{"compound": "cubic SrNiO₂", "space_group": "No. 227", "system": "transition: Curie", "method": "r2SCAN+U fit to orders", "mean-field estimate of the Curie point from J_ij fitted to spin-configuration energies [K]": 51, "Weiss temperature θ from a fit to spin-configuration energies [K]": 51, "magnon bandwidth from energy mapping [meV]": 19, "spin-wave stiffness D from energy mapping [meV Å²]": 18}